First-principles data

A 2D sheet of tetragonal GeS2 (germanium disulfide) [P42/nmc, tetragonal] (3-layer stack) was studied in HSE06@PBE, where its calculated VBM–CBM gap equals 2.27 eV. In the lab, bulk GeS2 (amorphous) shows an optical gap of 3.15 eV.
Within GW (G0W0@PBE), trigonal S (sulfur) [P3121, trigonal] is found to have a calculated VBM–CBM gap of 3.09 eV. In the lab, S (Fddd) shows a band gap of 2.6 eV (300 K).
A 2D sheet of STeW was studied in r2SCAN meta-GGA, where its calculated VBM–CBM gap equals 1.30 eV.
The (100) facet of tetragonal CuIn2PS2 [I-4m2, tetragonal] (4.0 Å thin film) was studied in HSE06 hybrid DFT, where its calculated VBM–CBM gap equals 1.89 eV.
Within HSE06@PBE, hexagonal AlAs3B3Ga2N3 [P-62m, hexagonal] is found to have a calculated VBM–CBM gap of 0.98 eV.
The (10-10) facet of trigonal N3V2 [P-3m1, trigonal] (4.8 Å thin film) was studied in DFT (PBEsol), where its calculated VBM–CBM gap equals 0.00 eV.
The (100) facet of orthorhombic Cd2Hg3Se2Te3 [Imm2, orthorhombic] (6.8 Å thin film) was studied in DFT (PBEsol), where its calculated VBM–CBM gap equals 0.80 eV.
A (100) film of Ga4AlP5 (about 9 Å thick ({310} on the underlying cubic axes), with B for the outermost Ga) was studied in DFT (PBE), where its calculated VBM–CBM gap equals 0.88 eV.
The (11-20) surface of NiAs-type NiBi [P63/mmc] (10.3 Å film) was studied in DFT (PBEsol), where its calculated VBM–CBM gap equals 0.00 eV. Experiment gives bulk NiBi (B8_1, P63/mmc) a band gap of 0 eV (a metal, no gap).
The (010) facet of orthorhombic Ge2NiRu [Pmn21, orthorhombic] (16.8 Å thin film) was studied in r2SCAN meta-GGA, where its calculated VBM–CBM gap equals 0.00 eV.
Ru3IrO8 [P2/m] was studied in DFT (PBEsol), where its calculated VBM–CBM gap equals 0.00 eV.
Within LDA+U, the (10-10) facet of wurtzite zinc oxide (5.6 Å thin film) is found to have a calculated VBM–CBM gap of 1.81 eV. Experiment gives bulk ZnO (hexagonal, P63mc) a band gap of 3.3 eV.